DFT results

Within PBEsol, Au3Cu3Ga2 in Pmmm is found to have a mean atomic volume of 14.4 Å³/atom.
GeBi2Se2Te2 in R-3m (at 6 GPa) was studied in MS-B86bl, where its mean atomic volume equals 25.2 Å³/atom.